[r2SCAN] O₃SeZn (space group Pnma), (001) slab: surface energy per unit area = 0.21 J/m^2
[r2SCAN] N₅Ta₄ (space group I4/m), (001) slab: surface energy per unit area = 1.53 J/m^2
[r2SCAN] GaN (space group R-3), (10-10) slab: surface energy per unit area = 1.19 J/m^2
[r2SCAN] F₂KNSr₂ (space group P-3m1), (01-12) slab: surface energy per unit area = 0.44 J/m^2